[r2SCAN+rVV10] rhombohedral PdPt4Te8 (space group R-3m, #166): E_form = -0.3 eV per atom
[r2SCAN+rVV10] monoclinic CaNd2Po4 (space group P2/m, #10): E_form = -1.4 eV per atom
[DFT (r2SCAN)] monoclinic La2N6PuSr3 (space group C2/m, #12): E_form = -1.2 eV per atom
[DFT (r2SCAN)] CaMg5Ag6 (space group Immm): E_form = -0.2 eV per atom
[r2SCAN+rVV10] monoclinic Cl8LiNa2Np (space group P2/m, #10): E_form = -1.9 eV per atom
[r2SCAN+rVV10] orthorhombic As2MgSr2 (space group Ibam, #72): E_form = -1.3 eV per atom
[DFT (r2SCAN)] BaGa2O(BO3)2 (space group R32): E_form = -2.5 eV per atom
[r2SCAN+U] monoclinic Co2LaO12Sr3Ta2 (space group Pm, #6): E_form = -3.0 eV per atom
[DFT (r2SCAN)] Rb6IF12 (space group R-3): E_form = -2.3 eV per atom
[DFT (r2SCAN)] tetragonal InMoPd6 (space group P4/mmm, #123): E_form = -0.3 eV per atom
[r2SCAN+rVV10] triclinic C2CuN2S2 (space group P-1, #2): E_form = 0.2 eV per atom
[DFT (r2SCAN)] hexagonal CrLi8S6 (space group P63cm, #185): E_form = -1.3 eV per atom